{"formula": "P2S3Se3Sn", "sg": "R3, No. 146", "xc": "r2SCAN+rVV10", "main component Vzz of the EFG tensor at Sn [×10²¹ V/m²]": -1.09, "asymmetry parameter η of the Sn EFG tensor": 0.00, "main component Vzz of the EFG tensor at Se [×10²¹ V/m²]": -41.5, "asymmetry parameter η of the Se EFG tensor": 0.96, "main component Vzz of the EFG tensor at S [×10²¹ V/m²]": 17.2, "asymmetry parameter η of the S EFG tensor": 0.99}